Calculated properties

Formula; Case; Theory; Remark; Result
amorphous SiO2 surface at a coverage of 4.1 Si-CH3 groups per nm²; "C atom (in a molecule with no bond to the surface; bonded to H, 2 C and Zr; one of 5 alike) of intact adsorbed ZrCp(NMe2)3, θ = 0.69 nm⁻²"; r²SCAN ΔSCF on r²SCAN+rVV10 geometries; "its lab check passed, but had no case like this; one small patch, and a learned potential made the glass"; core-level C 1s binding energy (from the vacuum level of the adsorbate-free surface, calibrated to one measured line) 289.00 eV
gaseous Si(NCO)4; name: tetrakis(isocyanato)silane; ωB97M-V//ωB97X-D3(BJ); -; "N 2p share of the orbital emptied by vertical ionization 62 %; O 2p share of the orbital emptied by vertical ionization 33 %; root-mean-square radius of the orbital emptied by vertical ionization 2.8 Å"
neutral Be atom interacting with a neutral Al atom in vacuum; lowest-energy electronic solution found, vs. two non-interacting atoms; scalar-relativistic Hartree-Fock; not checked against measurements; "interaction energy (2 Å apart) 0.308 eV; interaction energy (2.2 Å apart) -0.164 eV"
vapor-phase ZrCl3(OSiH3) splitting into neutral ZrCl3 and SiH3O fragments; -; CCSD(T)//ωB97X-D3(BJ); not checked against measurements; bond dissociation energy at 0 K 5.82 eV
gas-phase dissociative ionization e⁻ + ZnMe(dmae) → ZnMe⁺ + dmae + 2 e⁻; dmae: 2-dimethylaminoethoxo; r²SCAN-D4//ωB97X-D3(BJ); not checked against measurements; thermochemical threshold energy at 0 K 11.29 eV
a-Si3N4 slab terminated by NH2 (4.3 nm⁻²) and NH (4.3 nm⁻²); "reaction [C6H5S]* + MoCl5 → Cl* + [C6H5S]MoCl4 at a full inhibitor layer of benzenethiol (bound by PhSH + NH2* → C6H5S* + NH3; 3.4 per nm²), less one molecule per cell,, 1.16 nm² surface unit cell, gas-phase pressure of 10 Pa"; transition-state theory on r²SCAN+rVV10; "not checked against measurements; from a constrained structure, not a true saddle; its edge-sharing tetrahedra may be unusually reactive; one patch of a glass that a learned potential made; the slab has a lower form; with estimated vibrations"; "log10 of the prefactor of the reaction from the adsorbed state in s⁻¹ (400 °C) 13.2; log10 of the rate constant of the reaction from the adsorbed state in s⁻¹ (400 °C) -3.7"
uncharged aqueous species [WO(C3H4O3)(OH)2(H2O)]; "distorted octahedral, singlet, ligand bound by 1 alcohol O and 1 carboxyl O; ligand, in any protonation state: L-lactate"; B3LYP-D4/C-PCM with no outer waters; -; highest harmonic wavenumber 3823 cm-1
CH3CH(CH2)CH3 adsorbed on Al-terminated Al3Ta(110); -; r²SCAN+rVV10//rev-vdW-DF2; the same calculation in rev-vdW-DF2 missed its lab check; formation energy (against CH4(g) and H2(g)) 2.43 eV
4H-SiC; Si_i center, overall spin moment 1 μB when the defect charge is +1, 0 μB when it is 0; r²SCAN + one-dimensional multiphonon theory with HSE06 coupling; "a lower state was found; one charge is never the lowest (negative U); from an extrapolated curve; other routes probably dominate; such values missed their lab check badly, and real capture can be far faster"; direct multiphonon capture cross-section at 300 K (hole capture at charge 0) 6.7e-21 cm²
O vacancy with 2 N in place of 2 O beside it near the interface of amorphous Al2O3 on bixbyite In2O3(001); in bixbyite In2O3, 0.0 Å from interface 1; r2SCAN; "one site in one model; includes a wider rearrangement of the stack; not checked against measurements"; passivation reaction energy (negative if exothermic) exchanging atoms with N2 molecules and O2 molecules (Fermi level at mid-gap of bixbyite In2O3) 3.45 eV
one Li atom on free-standing monolayer 1H-MoS2 with Nb in place of one Mo; where it lands; r²SCAN+rVV10; this method missed its lab check; distance from the sheet's mid-plane 3.03 Å
La replacing a host Hf atom at the head-to-tail 90° domain wall lying in the (011) plane of orthorhombic HfO2 (Pca2_1, No. 29); (a,c,b) twin with b and c interchanged, q = -1, defect site (0, 0, 0) in the nonpolar reference cell, 1 defect per 74 Å² of DW, DW migration with each O staying inside its cation tetrahedron; HSE06 on r²SCAN+rVV10 geometries; "not checked against measurements; the periodic cell distorts the wall's potential step; the wall slides freely from some places; uncorrected for its images' field, which can attract the wall"; "highest overall climb for the wall to pass the defect (easier direction) 0.274 eV; highest overall climb for the wall to pass the defect (harder direction) 0.427 eV"